amorphous In-Zn oxide (In:Zn = 5:1), O atom (bonded to 4 In at 2.07 to 2.38 Å), defect-free, quenched sample 4; HSE06 on r2SCAN geometries (remark: such values missed their lab check; a learned potential made the glass); C_Q (e²qQ/h) of ¹⁷O 2.92 MHz
non-crystalline In–Ga–Zn oxide with [In]:[Ga]:[Zn] = 2:1:3, O atom (bonded to 2 In, 1 Ga and 1 Zn; to 2 In, 1 Ga and 2 Zn without the defect; 2.77 Å from the defect) at an O vacancy holding one H (charge -1; as H on metal; the missing O was bonded to 1 In and 2 Zn; nearest metals Zn at 1.2 Å, In at 1.8 Å, Zn at 2.0 Å, Zn at 3.2 Å and Zn at 3.3 Å); LAK on r2SCAN geometries (remark: such values missed their lab check; a learned potential made the glass; it may ionize in a larger cell; metals trap two of the electrons, and in HSE06 such forms are almost never as stable as charge +1); C_Q (e²qQ/h) of ¹⁷O -1.24 MHz
O-site vacancy in amorphous quaternary In–Ga–Zn–O, In:Ga:Zn = 1:1:2, mean over sites; HISS + transition-state theory with r2SCAN prefactors (remark: a learned potential made the glass; not checked against measurements; leaves out hops that are too fast for the theory, which lowers the mean); log10(k/s⁻¹) for the lowest-barrier vacancy jump at 400 °C, q = +2 7.6
β-phase Si3N4 (0001) surface with areal densities of 6.0 NH2/nm² and 6.0 NH/nm², band of the N-H stretch of hydrogen-bonded NH2 bonded to Hf and Si (one mode per cell) at the reacting site before the step N-H* + N-HfCl3* → (N)2HfCl2* + HCl (earlier: HfCl4 binds at N-H and loses Cl as HCl), 1.5 nm² cell; rev-vdW-DF2 (remark: such values missed their lab check in r2SCAN+rVV10); harmonic frequency ω 3208 cm-1